We ran LAK on r2SCAN geometries on an O atom (bonded to 2 In and 1 Zn; 2.65 Å from the defect) at an O vacancy (charge 0; the missing O was bonded to 1 In, 1 Ga and 2 Zn; nearest metals Ga at 1.7 Å, In at 1.8 Å, Zn at 2.5 Å, Zn at 2.6 Å and Ga at 3.4 Å) in non-crystalline InGaZnO<sub>4</sub> formed by cooling at 270 kelvin per picosecond (remark: such values missed their lab check; a learned potential made the glass; the sign means little, as η is near 1) and found that its ¹⁷O NMR quadrupolar coupling parameter C_Q is 5.02 MHz.